Computed values

crystal  system  method  remark  core-electron binding energy shift ΔCEBE of Zn 2p from the Zn mean in the defect-free film [eV]
non-crystalline InGaZnO$_{4}$ formed by cooling at 270 kelvin per picosecond  Zn atom (with a share of the trapped electrons; neighbours O at 1.92, 1.93 and 2.03 Å; nearest metal In at 2.65 Å; 4.23 Å from the defect) at interstitial H (charge -1; as a hydroxyl; nearest metals Ga at 2.5 Å, Zn at 2.6 Å, Zn at 2.7 Å, In at 2.7 Å and Zn at 2.8 Å)  HSE06 ΔSCF on r²SCAN geometries  not checked against measurements; a learned potential made the glass; it may ionize in a larger cell; metals trap two of the electrons, and in HSE06 such forms are almost never as stable as charge +1; includes a lasting rearrangement of the glass; without the cell's charged background, about 0.2 eV higher per unit of positive charge  -0.62
a-InGaZnO (In:Ga:Zn = 1:3:6)  Zn atom (neighbours O at 1.94, 1.94, 2.00 and 2.09 Å; nearest metal Zn at 2.79 Å), defect-free, melt-quenched sample 3  HSE06 ΔSCF on r²SCAN geometries  not checked against measurements; a learned potential made the glass  0.02
a-InGaZnO (In:Ga:Zn = 1:3:2)  Zn atom (with a share of the trapped electrons; neighbours O at 1.96, 2.05 and 2.07 Å; nearest metal In at 2.67 Å; 2.99 Å from the defect) at interstitial H (charge -1; as a hydroxyl; nearest metals Ga at 2.4 Å, Zn at 2.6 Å, In at 2.9 Å, Zn at 3.0 Å and Zn at 3.0 Å)  HSE06 ΔSCF on r²SCAN geometries  not checked against measurements; a learned potential made the glass; metals trap two of the electrons, and in HSE06 such forms are almost never as stable as charge +1; includes a lasting rearrangement of the glass; without the cell's charged background, about 0.2 eV higher per unit of positive charge  0.11
a-InGaZnO (In:Ga:Zn = 1:1:4)  Zn atom (neighbours O at 1.92, 2.01 and 2.01 Å; H at 1.66 Å; nearest metal Zn at 2.57 Å; 1.66 Å from the defect) at interstitial H (charge -1; as H on metal; nearest metals Zn at 1.7 Å, Zn at 1.8 Å, Zn at 2.4 Å, Zn at 2.6 Å and Zn at 2.6 Å)  LAK ΔSCF on r²SCAN geometries  not checked against measurements; a learned potential made the glass; usually not the lowest form at this charge; without the cell's charged background, about 0.2 eV higher per unit of positive charge  0.16